DFT results

[PET-MAD-S 1.6 (machine-learned potential)] Al3In5P8 (R3m): shear modulus (Hill average) = 35.64 GPa, Young's modulus (Hill average) = 91.41 GPa, elastic constant C11 = 124.2 GPa, elastic constant C12 = 47.21 GPa, elastic constant C13 = 37.00 GPa, elastic constant C33 = 139.3 GPa
[DFT (PBEsol)] ZnRbAs (P63/mmc): shear modulus (Hill average) = 23.88 GPa, Young's modulus (Hill average) = 58.31 GPa, elastic constant C11 = 98.39 GPa, elastic constant C12 = 29.49 GPa, elastic constant C13 = 9.50 GPa
[SevenNet-0 (machine-learned potential)] Sn2CdAs2 (R-3m): shear modulus (Hill average) = 13.53 GPa, Young's modulus (Hill average) = 36.61 GPa, elastic constant C11 = 59.62 GPa, elastic constant C12 = 33.64 GPa, elastic constant C13 = 31.71 GPa, elastic constant C33 = 59.74 GPa
[PET-OMAD-S (machine-learned potential)] AuMgBa (P-6m2): shear modulus (Hill average) = 8.56 GPa, Young's modulus (Hill average) = 23.56 GPa, elastic constant C11 = 50.50 GPa, elastic constant C12 = 40.06 GPa, elastic constant C13 = 21.14 GPa, elastic constant C33 = 34.90 GPa
[PET-OMAD-S (machine-learned potential)] AgScS2 (P-421m): shear modulus (Hill average) = 37.04 GPa, Young's modulus (Hill average) = 95.62 GPa, elastic constant C11 = 122.1 GPa, elastic constant C12 = 53.17 GPa, elastic constant C13 = 58.71 GPa, elastic constant C33 = 101.9 GPa
[PET-OMat-S (machine-learned potential)] InAuTe2 (I-42d): shear modulus (Hill average) = 15.27 GPa, Young's modulus (Hill average) = 40.87 GPa, elastic constant C11 = 54.09 GPa, elastic constant C12 = 35.59 GPa, elastic constant C13 = 36.43 GPa, elastic constant C33 = 55.03 GPa
[PET-MAD-S 1.6 (machine-learned potential)] Zn2CdBeS4 (Cm): shear modulus (Hill average) = 32.16 GPa, Young's modulus (Hill average) = 84.28 GPa, Poisson's ratio (Hill average) = 0.310, longitudinal speed of sound in a polycrystal = 5.372 km/s, transverse speed of sound in a polycrystal = 2.818 km/s, elastic Debye temperature = 348.6 K
[MACE-MPA-0 (machine-learned potential)] MoMnAl (I4mm): shear modulus (Hill average) = 80.45 GPa, Young's modulus (Hill average) = 212.2 GPa, elastic constant C11 = 285.1 GPa, elastic constant C12 = 150.5 GPa, elastic constant C13 = 155.8 GPa, elastic constant C33 = 262.0 GPa
[N12] BaTa2O6 (barium metatantalate) (Pbam): shear modulus (Hill average) = 69.34 GPa, Young's modulus (Hill average) = 177.9 GPa, Poisson's ratio (Hill average) = 0.282, longitudinal speed of sound in a polycrystal = 5.329 km/s, transverse speed of sound in a polycrystal = 2.934 km/s
[SevenNet-l3i5 (machine-learned potential)] La5P4As (Immm): shear modulus (Hill average) = 36.79 GPa, Young's modulus (Hill average) = 94.38 GPa, Poisson's ratio (Hill average) = 0.283, longitudinal speed of sound in a polycrystal = 4.790 km/s, transverse speed of sound in a polycrystal = 2.636 km/s, elastic Debye temperature = 288.0 K
[DFT (PBEsol)] LiNaSe (P4/nmm): shear modulus (Hill average) = 20.58 GPa, Young's modulus (Hill average) = 50.75 GPa, elastic constant C11 = 66.69 GPa, elastic constant C12 = 7.22 GPa, elastic constant C13 = 20.51 GPa
[MACE-MPA-0 (machine-learned potential)] Al5N3As2 (Cm) (remark: doubtful: it relaxed to a cell whose proportions differ from the given one's by over 8%): shear modulus (Hill average) = 55.71 GPa, Young's modulus (Hill average) = 146.2 GPa, Poisson's ratio (Hill average) = 0.312, Vickers hardness (empirical estimate) = 8.412 GPa, longitudinal speed of sound in a polycrystal = 7.425 km/s, transverse speed of sound in a polycrystal = 3.882 km/s
[SevenNet-l3i5 (machine-learned potential)] PtCo3Ru2V2 (Fmmm): shear modulus (Hill average) = 81.99 GPa, Young's modulus (Hill average) = 222.1 GPa, highest zone-centre vibration of the computed cell = 282.3 cm⁻¹, energy of mixing from VRuPt2 and VRuCo2 in the P4/mmm structure = 7.430 meV/atom, Poisson's ratio (Hill average) = 0.354, longitudinal speed of sound in a polycrystal = 5.736 km/s
[PET-OMat-S (machine-learned potential)] Sn2Ba3S7 (I4/mmm): shear modulus (Hill average) = 19.43 GPa, Young's modulus (Hill average) = 51.22 GPa, elastic constant C11 = 67.40 GPa, elastic constant C12 = 42.46 GPa, elastic constant C13 = 28.17 GPa, elastic constant C33 = 90.04 GPa
[DFT-LDA] Sn2ZrO6 (P-31m): shear modulus (Hill average) = 101.0 GPa, Young's modulus (Hill average) = 260.6 GPa, elastic constant C11 = 362.1 GPa, elastic constant C12 = 168.9 GPa, elastic constant C13 = 153.9 GPa
[DFT (PBEsol)] α-B (R-3m), at 5 GPa: shear modulus (Hill average) = 212.9 GPa, Young's modulus (Hill average) = 491.6 GPa, elastic constant C11 = 508.5 GPa, elastic constant C12 = 125.2 GPa, elastic constant C13 = 57.14 GPa; vs experiment: B (phase not stated) at ambient pressure: shear modulus = 165.3 GPa (fiber), Young's modulus = 390 GPa
[DFT (PBEsol)] In5P4Sb (R3m): shear modulus (Hill average) = 27.25 GPa, Young's modulus (Hill average) = 70.97 GPa, elastic constant C11 = 100.8 GPa, elastic constant C12 = 42.47 GPa, elastic constant C13 = 34.82 GPa, elastic constant C33 = 111.8 GPa
[PET-OMat-S (machine-learned potential)] Nb2WMo2 (I4/mmm): shear modulus (Hill average) = 76.26 GPa, Young's modulus (Hill average) = 205.6 GPa, elastic constant C11 = 370.9 GPa, elastic constant C12 = 155.9 GPa, elastic constant C13 = 154.2 GPa, elastic constant C33 = 360.2 GPa
[SevenNet-l3i5 (machine-learned potential)] GaAl3Ca4O10 (C2/m): shear modulus (Hill average) = 61.74 GPa, Young's modulus (Hill average) = 158.6 GPa, highest zone-centre vibration of the computed cell = 778.1 cm⁻¹, energy of mixing from Ca2Al2O5 and Ca2Ga2O5 in the Fmmm structure = 6.683 meV/atom, Poisson's ratio (Hill average) = 0.284, longitudinal speed of sound in a polycrystal = 7.537 km/s
[DFT (PBEsol)] OsSrK2O6 (Fm-3m): shear modulus (Hill average) = 32.65 GPa, Young's modulus (Hill average) = 86.31 GPa, elastic constant C11 = 184.6 GPa, elastic constant C12 = 28.63 GPa, elastic constant C44 = 16.56 GPa
[DFT (PBEsol)] rock-salt SrO (Fm-3m): shear modulus (Hill average) = 59.46 GPa, Young's modulus (Hill average) = 147.3 GPa, elastic constant C11 = 185.5 GPa, elastic constant C12 = 47.95 GPa, elastic constant C44 = 53.95 GPa; vs experiment: shear modulus = 59 GPa (cubic, polycrystal, 293 K), Young's modulus = 146.9 GPa (240 K, Hill average of single-crystal elastic constants), C11 = 160.1 GPa (rock salt, single crystal), C12 = 43.5 GPa (rock salt, single crystal), C44 = 59.5 GPa (single crystal, 200 K)
[PET-OMAD-S (machine-learned potential)] Hf2TiRh9 (P-3m1): shear modulus (Hill average) = 113.8 GPa, Young's modulus (Hill average) = 291.4 GPa, elastic constant C11 = 399.9 GPa, elastic constant C12 = 144.9 GPa, elastic constant C13 = 119.2 GPa, elastic constant C33 = 424.2 GPa
[PET-OMat-S (machine-learned potential)] CdZnMgSeTe2 (C2): shear modulus (Hill average) = 16.78 GPa, Young's modulus (Hill average) = 44.14 GPa, highest zone-centre vibration of the computed cell = 264.7 cm⁻¹, energy of mixing from MgZn2SeTe2 and MgCd2SeTe2 in the Imm2 structure = 0.485 meV/atom, Poisson's ratio (Hill average) = 0.315, longitudinal speed of sound in a polycrystal = 3.601 km/s
[MACE-MPA-0 (machine-learned potential)] GaY2 (I4/mcm): shear modulus (Hill average) = 31.84 GPa, Young's modulus (Hill average) = 79.42 GPa, elastic constant C11 = 85.01 GPa, elastic constant C12 = 40.78 GPa, elastic constant C13 = 34.01 GPa, elastic constant C33 = 83.83 GPa
[PET-OMat-S (machine-learned potential)] LuRhH6 (R-3m): shear modulus (Hill average) = 40.05 GPa, Young's modulus (Hill average) = 102.1 GPa, elastic constant C11 = 181.6 GPa, elastic constant C12 = 47.77 GPa, elastic constant C13 = 26.60 GPa, elastic constant C33 = 127.9 GPa
[SevenNet-l3i5 (machine-learned potential)] Cu2Ti (Fd-3m): shear modulus (Hill average) = 50.16 GPa, Young's modulus (Hill average) = 134.4 GPa, energy relative to the P6/mmm structure = 57.45 meV/atom, Poisson's ratio (Hill average) = 0.340, longitudinal speed of sound in a polycrystal = 5.373 km/s, transverse speed of sound in a polycrystal = 2.646 km/s
[DFT (PBEsol)] ScInB2N4 (I-42m): shear modulus (Hill average) = 58.93 GPa, Young's modulus (Hill average) = 162.2 GPa, elastic constant C11 = 286.2 GPa, elastic constant C12 = 173.6 GPa, elastic constant C13 = 153.4 GPa
[SevenNet-l3i5 (machine-learned potential)] V2ZrC2 (Immm): shear modulus (Hill average) = 91.99 GPa, Young's modulus (Hill average) = 240.4 GPa, Poisson's ratio (Hill average) = 0.306, longitudinal speed of sound in a polycrystal = 7.531 km/s, transverse speed of sound in a polycrystal = 3.978 km/s, elastic Debye temperature = 571.9 K
[SevenNet-l3i5 (machine-learned potential)] GaAlNa2Se4 (I-42m): shear modulus (Hill average) = 10.82 GPa, Young's modulus (Hill average) = 28.51 GPa, highest zone-centre vibration of the computed cell = 355.1 cm⁻¹, Poisson's ratio (Hill average) = 0.318
[rVV10] AlGeTe3 (P-31m): shear modulus (Hill average) = 14.49 GPa, Young's modulus (Hill average) = 37.27 GPa, elastic constant C11 = 82.76 GPa, elastic constant C12 = 26.62 GPa, elastic constant C13 = 10.94 GPa
[PET-OMAD-S (machine-learned potential)] Cu2AuAg2 (Cm): shear modulus (Hill average) = 33.42 GPa, Young's modulus (Hill average) = 92.82 GPa, highest zone-centre vibration of the computed cell = 187.2 cm⁻¹, energy of mixing from Au3Cu2 and Ag3Cu2 in the C2/m structure = -19.41 meV/atom, Poisson's ratio (Hill average) = 0.389, longitudinal speed of sound in a polycrystal = 3.875 km/s
[SevenNet-l3i5 (machine-learned potential)] Pd2Ni3Co (P2/m): shear modulus (Hill average) = 53.30 GPa, Young's modulus (Hill average) = 147.1 GPa, Poisson's ratio (Hill average) = 0.380, longitudinal speed of sound in a polycrystal = 5.275 km/s, transverse speed of sound in a polycrystal = 2.322 km/s, elastic Debye temperature = 335.9 K